Q: What does rev-vdW-DF2 give for SiH4* + Br* → SiH3* + HBr* on Si-terminated tetragonal MoSi2(112)?
A: The length of the breaking Si-H bond in the transition state is 1.78 angstrom, the dTS(H-Br), forming bond is 1.82 angstrom, the modulus of the imaginary harmonic frequency of the transition structure on a rigid slab is 623 cm^-1, the net adsorbate charge at the transition state from Bader analysis is -0.33 e and the ΔE_ZPE‡ for the forward reaction is -0.09 eV.

Task: estimate the r²SCAN result for an In atom (neighbours O at 2.04, 2.08, 2.19, 2.21 and 2.23 Å; nearest metal Ga at 3.11 Å; 4.12 Å from the defect) at interstitial H (charge 0; as H on metal; nearest metals Zn at 1.7 Å, In at 2.2 Å, In at 2.8 Å, In at 3.0 Å and Ga at 3.2 Å) in amorphous In-Ga-Zn oxide (In:Ga:Zn = 10:1:1) (remark: a learned potential made the glass; the structure isn't a minimum in HSE06; this form is never the stable one in HSE06).
Answer: atomic s spin population ρs in the PAW sphere -0.003 electrons, p-projected spin density integrated over the atomic PAW sphere 0.000 electrons and on-site d spin population (PAW sphere) 0.004 electrons

Q: What does ωB97M-V/C-PCM//B3LYP-D4 give for aqueous-phase silicon–nitrogen bond hydrolysis assisted by H3PO4 in silicon nitride modeled as the Si(NH2)2(OH)-NHSiH3 cluster (associative pathway, 3 additional explicit waters, etchant concentration 1 mol/L) (remark: this method missed its lab check; in ωB97M-V/SMD it lies below a neighboring minimum, so is no barrier from that side)?
A: The Gibbs energy of the sixth transition state relative to the separated reactants (H transfer, 25 °C) is 3.5 kJ/mol and the Gibbs energy of the seventh transition state relative to the separated reactants (H transfer, 25 °C) is 1.9 kJ/mol.

Q: What does DFT-LDA give for monoclinic HfO2, space group P21/c, doped with strontium (3.12% of cation sites) and containing 1.56% compensating oxygen vacancies (epitaxially strained to the (111) plane of the polar phase at +2% biaxial strain, in its own lowest-energy orientation, single Hf31SrO63 SQS) (remark: not checked against measurements)?
A: The mean static relative permittivity at constant strain is 18.4, the clamped static out-of-plane κ for a long axis about 55° and a 2-fold axis about 55° to the film normal, the normal lying in the obtuse angle is 19.4, the average high-frequency dielectric constant ε∞ is 5.08, the lowest eigenvalue of the clamped static dielectric tensor is 15.6, the intermediate principal static dielectric constant at constant strain is 19.5 and the largest principal static relative permittivity ε^S is 20.1.